Simulation summary

Q: What does PBEsol+D3(BJ) give for CdHgSe2 in P-4m2 (remark: doubtful: it includes the strain energy of another functional's geometry)?
A: The energy of mixing from CdSe and HgSe in the F-43m structure is 4.155 meV/atom.

Q: What does B1WC give for ordered Cd$_{0.75}$Hg$_{0.25}$Se in P$\bar{4}$3m (remark: doubtful: it includes the strain energy of another functional's geometry)?
A: The energy of mixing from CdSe and HgSe in the F-43m structure is 6.353 meV/atom.